Crystal; Case; Theory; Remark; Ionization potential [eV]
InSe; sheet, -1.6% uniaxial strain in its plane, at right angles to a shortest lattice vector; HSE06@PBE; -; 6.39
GeBiSbTe4; 2D form; DFT-PBEsol; doubtful; 5.24
ScSbSeTe2; sheet; DFT-PBEsol; -; 5.09
Sn2SSe3; 2D form; DFT (r2SCAN); doubtful; 6.43
SnGePCl; 2D form, biaxial strain ε∥ = +0.75%; DFT-PBE; -; 5.54
GeSSe; sheet, -1.2% uniaxial strain in its plane, at right angles to a shortest lattice vector; DFT (r2SCAN); doubtful; 5.88
chromium(III) chloride; 2D form, keeping the CrBr3 lattice; DFT-PBE; -; 6.89
Bi2As2SeS3Te2; 2D form; DFT-PBEsol; doubtful; 5.65
HfZrSeS3O2; 2D form; DFT-PBE; doubtful; 5.26
germanium monosulfide; 2D form, biaxial strain ε∥ = -1.5%; DFT-PBEsol; -; 4.92
Bi4S3Te3; 2D form; revPBE+D3(BJ); -; 5.73
In6Se5S; 2D form; PBE+D3(BJ); doubtful; 5.80
MoSSe; 2D form, biaxial strain ε∥ = +1%; DFT (r2SCAN); doubtful; 5.39
In6Te3SeS2; 2D form; DFT (LDA); doubtful; 5.81
Cd2SSe; 2D form; RPBE; doubtful; 4.77
SnSSe; 2D form, biaxial strain ε∥ = +3%; RPBE+D3+SOC; doubtful; 6.41